First-principles data

r2SCAN predicts that Au2SnBi (#59) (remark: doubtful: the average over energy may be far from the value at the Fermi level itself, and can even change the other way) has a density of states within about 0.2 eV of the Fermi level of 0.420 states/eV per atom.
LDA gives rock-salt BaO a Poisson's ratio (Hill average) of 0.289, a longitudinal speed of sound in a polycrystal of 4.742 km/s, a transverse speed of sound in a polycrystal of 2.584 km/s and an elastic Debye temperature of 314.8 K. In experiments on BaO (Fm-3m), the Poisson's ratio is 0.287 (rock salt, 296 K, adiabatic, Hill average of single-crystal constants, ultrasonic pulse), the longitudinal speed of sound is 4.523 km/s (rock salt, 298 K, adiabatic, Hill average of single-crystal constants, ultrasonic pulse), the transverse speed of sound is 2.436 km/s (rock salt, single crystal, 298 K, Hill average from single-crystal constants, ultrasonic pulse) and the Debye temperature is 291 K (NaCl structure, from elastic constants, from measured elastic constants).
HSE12s gives RhAgIr6 (#123) a lowest optical phonon at the zone centre (negative if imaginary) of 99.60 cm⁻¹.
vdW-DF-cx gives Ga7As6Sb (#160) (remark: doubtful: it includes the strain energy of another functional's geometry) an energy of formation of -0.3 eV per atom.
PBEsol predicts that NbMoCo6 (P4/mmm) has a bulk modulus of 254 GPa.
PBEsol predicts that WC-type VC has a density of states within about 0.2 eV of the Fermi level of 0.859 states/eV per atom, a mean Fermi velocity of 2.594 10⁵ m/s, a spin polarisation near the Fermi level of -12.66 %, a shear modulus (Hill average) of 151.3 GPa, a Young's modulus (Hill average) of 386.6 GPa and an elastic constant C11 of 477.5 GPa. Experimentally, VC (Fm-3m) has a shear modulus of 157 GPa (298 K) and a Young's modulus of 421.69 GPa (293 K).
HSE06 predicts that Ca2AuO2Cl (#166) (biaxially strained by -1% in the (0001) plane) has a calculated smallest direct gap of 4.018 eV, an energy relative to the unstrained cell of 1.562 meV/atom and a mean in-plane stress, positive in tension of -1.326 GPa.
r2SCAN+SOC gives Sc3Rh2Pt (P4/mmm) (-1% biaxial strain in the (001) plane) (remark: doubtful: the k-mesh, or the interpolation on it, may be too coarse) a volume of 17 Å³ per atom.
PBEsol predicts that Ni3Pt4Cu (#123) has a lattice constant a of 2.695 Å, a lattice constant c of 14.27 Å, a density of 16.35 g/cm³, a mean distance to the nearest neighbour of 2.602 Å, a shortest distance from Ni to its first shell of neighbours of 2.592 Å and a longest distance from Ni to its first shell of neighbours of 2.695 Å.
r2SCAN predicts that L12 ScIr3 (Pm-3m) (at 2 GPa) has a lattice constant a of 3.909 Å, a density of 17.29 g/cm³, a mean distance to the nearest neighbour of 2.764 Å and a mean distance from the Sc site to its 12 nearest neighbours of 2.764 Å.
HSE06 gives Cs2NaYbCl6 (#225) (biaxially strained by -2.4% in the (001) plane) a mean electron mass of 1.11 electron masses.
r2SCAN gives ordered AgGe0.5Si0.5Te2 (#42) (uniaxial [001] strain of -2%) a volume of 30 Å³ per atom.
HSE06 gives Bi2SeO6 (#64) an onset of strong absorption (10 per μm) of 2.710 eV, a reflectance at 589 nm of 21.80 %, a refractive index at 589 nm of 2.747, an extinction coefficient at 589 nm of 0.108, a refractive index at 193 nm of 2.869 and an extinction coefficient at 193 nm of 1.050.
r2SCAN predicts that CaCdMo2O8 (I-4) has a calculated band gap of 3.1 eV.
rVV10 gives ZnCoSe2 (#115) (remark: not the ground state; without LO-TO splitting) a top optical phonon of 232 cm⁻¹.
HSE06 predicts that NaCuCdS2 (#156) (at p = 3 GPa) has a change in volume of -5.655 %.
Stillinger-Weber (force field) gives ordered Hg0.4Zn0.6S0.4Se0.6 (#44) (remark: without LO-TO splitting) a top optical phonon of 438 cm⁻¹.
HSEsol gives HfTi2Cr2N5 (R3m) (R3m order with 20% unlike pairs) a largest spin moment on one atom of 2.496 μB.
r2SCAN predicts that Pb2TiBiSe6 (#148) (biaxially strained by -3% in the (0001) plane) has a lattice constant a of 7.104 Å, a lattice constant c of 19.08 Å, a density of 6.839 g/cm³, a mean distance to the nearest neighbour of 2.676 Å, a shortest distance from Ti to its first shell of neighbours of 2.560 Å and a longest distance from Ti to its first shell of neighbours of 2.560 Å.
PBEsol+DMFT gives TiSi2-type TiGe2 a largest lasting moment of a d shell in the paramagnet of 0.079 μB, a largest instantaneous moment of a d shell of 1.638 μB and a mass enhancement of the quasiparticles of 1.115.
rev-vdW-DF2 gives WOBrCl3 (#1) a calculated band gap of 1.4 eV.
r2SCAN+D3(BJ) gives Hf2ZrSe4Te2 (Cm) a density of 6.893 g/cm³, a mean distance to the nearest neighbour of 2.707 Å, a lattice constant a of 19.90 Å, a lattice constant b of 3.831 Å, a lattice constant c of 6.441 Å and a β of the conventional cell of 90.24 °.
vdW-DF-C09 predicts that AgTeS2 (#31) (at p = 4 GPa) has a density of states within about 0.2 eV of the Fermi level of 0.248 states/eV per atom.
LDA (VWN) gives CrMn2Ni (Fm-3m) (remark: doubtful) a calculated band gap of 0.0 eV.